Crystal; Space group; Case; Functional; Remark; Result
isolated system of one neutral zinc atom and one neutral tellurium atom; -; lowest state found, E(AB) − E(A) − E(B); scalar-relativistic PBE0; not checked against measurements; "interaction energy (0.3 Å apart) 9483.7 eV; interaction energy (0.35 Å apart) 6373.6 eV; interaction energy (0.4 Å apart) 4488.0 eV; interaction energy (0.45 Å apart) 3185.4 eV; interaction energy (0.5 Å apart) 2269.0 eV; interaction energy (0.6 Å apart) 1240.8 eV"
oxygen vacancy near the a-HfO2/a-Al2O3 interface; -; distance to interface 2 = 0.5 Å, in a-HfO2, nearest neighbors 1 × Al, 3 × Hf; HISS; "one site in one model; a metastable level in HSE06; the same calculation in HSE06 missed its lab check"; "transition level above valence band of amorphous HfO2 (+1/0) 4.04 eV; transition level above valence band of amorphous HfO2 (0/-1) 5.55 eV"
gas-phase dissociative ionization e⁻ + dmbd → CH3C(CH2)C(CH)CH3⁺ (rearranged) + H + 2 e⁻; -; parent molecule: 2,3-dimethyl-1,3-butadiene; PBE0-D3(BJ)//ωB97X-D3(BJ); -; thermochemical threshold energy at 0 K 10.65 eV
Cl* on Ni/Si-terminated NiSi(111); -; -; r2SCAN+rVV10//rev-vdW-DF2; the same calculation in rev-vdW-DF2 missed its lab check on binding energies; "harmonic free energy of adsorption at 10 Pa (200 °C) -2.99 eV; harmonic free energy of adsorption at 10 Pa (300 °C) -2.79 eV; harmonic free energy of adsorption at 10 Pa (400 °C) -2.59 eV"
bare TiC(100) slab; -; reaction MoCl5 → MoCl4* + Cl*, 1.21 nm² surface unit cell; RPBE//r2SCAN+rVV10; not checked against measurements; reaction energy (from the separated reactants to the adsorbed products) -2.23 eV
rutile TiO2 supercell (8 formula units) with 1 Te substituting for Ti; -; stress-free, space group Cm, the ideal rutile cell's axes a ≤ b, single domain at 0 K and fixed strain; PBEsol; "the same calculation in r2SCAN+rVV10 missed its lab check; functionals disagree on whether it's polar; the cell is polar, so this may be a frozen ferroelectric's response; the gap is narrow, which makes responses unsure; undoped rutile TiO2 comes out much too soft"; "permittivity between fields of ±1 MV/cm (along c) 375; polarization induced by 1 MV/cm (along c, in the stiffer sense) 30.52 μC/cm²; energy density stored at 1 MV/cm (along c, in the stiffer sense) 13.41 J/cm³; polarization induced by 1 MV/cm (along c, in the softer sense) 35.63 μC/cm²; energy density stored at 1 MV/cm (along c, in the softer sense) 13.48 J/cm³"
a-SiO2 slab with 4.1 surface OH per nm²; -; "(cyclopentadienyl)trimethoxohafnium adsorbed on a full inhibitor layer of acetic acid (bound by AcOH + OH* → C2H3O2* + H2O; 3.4 per nm²), less one molecule per cell,, 1.45 nm² surface unit cell"; optB88-vdW//r2SCAN+rVV10; "not checked against measurements; one patch of a glass that a learned potential made; the slab has a lower form"; molecular adsorption energy (negative if bound) -1.28 eV
amorphous In-Ga-Zn oxide (In:Ga:Zn = 5:1:3); -; "O atom (bonded to 3 In; 3.06 Å from the defect) at interstitial H (charge +1; as a hydroxyl; nearest metals In at 2.5 Å, In at 2.5 Å, In at 3.0 Å, In at 3.0 Å and In at 3.0 Å)"; HSE06 on r2SCAN geometries; "such values missed their lab check; a learned potential made the glass"; quadrupole coupling C_Q of ¹⁷O 6.65 MHz
amorphous In-Ga-Zn oxide (In:Ga:Zn = 1:1:2); -; "O atom (of a hydroxyl; neighbours In at 2.08 Å (which has 5 O), In at 2.28 Å (4 O), Zn at 2.29 Å (5 O); H at 0.986 Å; 0.99 Å from the defect) at interstitial H (charge -1; as a hydroxyl; nearest metals Zn at 2.3 Å, In at 2.5 Å, In at 2.8 Å, Zn at 2.8 Å and Ga at 3.1 Å)"; LAK on r2SCAN geometries; "such values missed their lab check; a learned potential made the glass; it may ionize in a larger cell; metals trap two of the electrons, and in HSE06 such forms are almost never as stable as charge +1; includes a lasting rearrangement of the glass"; "quadrupole coupling C_Q of ¹⁷O -5.71 MHz; field-gradient asymmetry η 0.61"
YNi2B2C; I4/mmm; r2SCAN structure; r2SCAN + spin-orbit coupling; -; "ballistic conductance per area (across the (001) plane) 0.646 ×10¹⁵ S/m²; ballistic conductance per area (across the (100) plane) 0.751 ×10¹⁵ S/m²; ballistic conductance per area (across the (110) plane) 0.800 ×10¹⁵ S/m²; ballistic conductance per area (across the (101) plane) 0.752 ×10¹⁵ S/m²; ballistic conductance per area (across the (111) plane) 0.790 ×10¹⁵ S/m²"
hexagonal GaN; -; Sc–vacancy defect pair (Sc_Ga–V_Ga), total magnetic moment 1 μB for q = -2 and 0 μB for q = -3; HISS; such barriers missed their lab check, and real ones can be far lower; "classical capture barrier from the configuration-coordinate curves (electron capture at charge -2) 0.17 eV; Marcus capture barrier (electron capture at charge -2) 0.19 eV; Marcus capture barrier (hole capture at charge -3) 1.22 eV"
amorphous In-Ga-Zn-O (In:Ga:Zn = 10:1:1); -; "H atom (neighbours Ga at 1.59 Å (which has 3 O); nearest O at 2.79 and 2.79 Å) at an O vacancy holding one H (charge -1; as H on metal; the missing O was bonded to 2 In and 1 Ga; nearest metals Ga at 2.0 Å, In at 2.7 Å, In at 3.0 Å, In at 3.1 Å and In at 3.4 Å)"; LAK on r2SCAN geometries; "such values missed their lab check, which had only other elements; a learned potential made the glass; it may ionize in a larger cell; metals trap two of the electrons, and in HSE06 such forms are almost never as stable as charge +1; includes a lasting rearrangement of the glass"; "quadrupole coupling C_Q of ²H 0.071 MHz; field-gradient asymmetry η 0.01"
AlN (wurtzite), Lu content 41.7% of cation sites; -; zero external stress, random alloy modelled by one Al28Lu20N48 SQS; HSE06; not checked against measurements; "lattice constant a 3.380 Å; lattice constant c 5.149 Å"
polar orthorhombic (Pca21) Hf0.5Zr0.5O2 with Ti on 12.5% of the cation sites; -; stress-free, one quasi-random Hf14Zr14Ti4O64 cell, single domain, axis 1 the long one and 3 along the polarization as counted from fluorite; HSE06; "not checked against measurements; uncertain, as one strain is very soft"; "piezoelectric constant d31 -37.3 pm/V; piezoelectric constant d32 -3.9 pm/V; piezoelectric constant d15 -17.9 pm/V; piezoelectric constant d24 3.3 pm/V"
reaction Hacac* → acac* + H* on Si-terminated CoSi2(111); -; Hacac: acetylacetone (enol), acac: acetylacetonate; optB88-vdW//rev-vdW-DF2; the same calculation in rev-vdW-DF2 missed its lab check; "activation barrier from the adsorbed reactant 0.48 eV; energy of the transition state relative to the gas-phase reactant -0.38 eV"
O at an interstitial site in amorphous In-Ga oxide (In:Ga = 1:1 at. ratio); -; at a site where it rests at charge 0 as a peroxide ion, with O bonded to In at 2.19 Å, In at 2.24 Å, Ga at 2.33 Å, and O bonded to Ga at 1.87 Å, In at 2.36 Å, Fermi level at the conduction band minimum, against ½O2; r2SCAN; "a learned potential made the glass; not checked against measurements, and a related check on crystals missed; one site in one model"; "formation energy (charge 0) 0.99 eV; formation energy (charge -2) -0.31 eV"
the reaction CH3NHCHCH2* → CH3NHCCH2* + H* on Rh(111); -; -; rev-vdW-DF2; this method missed its lab check; "activation barrier from the adsorbed reactant 0.59 eV; energy of the transition state relative to the gas-phase reactant -1.40 eV"
the gas-phase dissociation Hacnac⁺ → CH3C(O)CHC(CH3)NH⁺ (rearranged) + CH3; -; parent molecule: 4-methylamino-3-penten-2-one; ωB97M-V//ωB97X-D3(BJ); not checked against measurements; dissociation energy at 0 K 3.31 eV
zinc-blende AlP; F-43m; Fe on Al's site, with the pure elements as reservoirs; HSE06; "a hybrid suits this metal reservoir poorly; not checked against measurements"; "formation energy with Fermi level in mid gap 1.76 eV; most stable charge with Fermi level in mid gap 0.00 e; formation energy with Fermi level at valence band top (charge 0) 1.76 eV; formation energy with Fermi level at valence band top (charge -1) 2.94 eV"
amorphous Al2O3 surface with OH at an areal density of 7.2 nm⁻²; -; "surface O atom (bonded to H, and to S of the adsorbate; accepting an H bond from O, donating an H bond to O; 0.1 Å below the adsorbate-free surface's top heavy atom) beside reacted atomic S (turned into HOS (with OH from the slab, on Al)), surface coverage 0.90 nm⁻²"; r2SCAN on r2SCAN+rVV10 geometries; "one small patch, and a learned potential made the glass; the surface is metastable, as it has a lower form; other products may be lower"; "Bader charge of O (ground state) -1.19 e; Bader charge of O (with the core hole, counting its charge) -0.76 e"
aqueous conversion of [Cu(N2H4)(H2O)2]⁺ (T-shaped, singlet, ligand bound by 1 amine N) to [Cu(N2H4)(H2O)]⁺ (linear, singlet, ligand bound by 1 amine N); -; "balanced by liquid water; ligand, in any protonation state: hydrazine"; PBE0-D3(BJ)/SMD//B3LYP-D4 with no outer waters; not checked against measurements; standard Gibbs energy change at 25 °C -5.3 kJ/mol
amorphous In-Ga-Zn-O (In:Ga:Zn = 4:2:3); -; "Zn atom (bonded to 4 O; 2.65 Å from the defect) at interstitial H (charge -1; as a hydroxyl; nearest metals Zn at 2.7 Å, Ga at 2.7 Å, Zn at 2.7 Å, In at 2.8 Å and In at 3.0 Å)"; HSE06 on r2SCAN geometries; "such values missed their lab check; a learned potential made the glass; metals trap two of the electrons, and in HSE06 such forms are almost never as stable as charge +1; includes a lasting rearrangement of the glass"; quadrupole coupling C_Q of ⁶⁷Zn 21.1 MHz
the gas-phase ligand exchange HfI4 + SiH2Cl2 → HfClI3 + SiH2ClI; -; -; transition-state theory with Eckart tunneling on r2SCAN-D4//ωB97X-D3(BJ); not checked against measurements; "log10 of the rate constant in cm³ molecule⁻¹ s⁻¹ (100 °C, high-pressure limit) -26.3; log10 of the rate constant in cm³ molecule⁻¹ s⁻¹ (200 °C, high-pressure limit) -23.8; log10 of the rate constant in cm³ molecule⁻¹ s⁻¹ (300 °C, high-pressure limit) -22.2; log10 of the rate constant in cm³ molecule⁻¹ s⁻¹ (400 °C, high-pressure limit) -21.0"
Mo; Im-3m, No. 229; self-supporting film (orientation (111), thickness 0.73 nm), slab of 8 atomic layers, ordered F adlayer (5.8 atoms/nm²) on the top surface; RPBE on rescaled r2SCAN geometries; not checked against measurements; adsorption energy per F atom (against ½ F2, negative if bound, without zero-point energy) -4.04 eV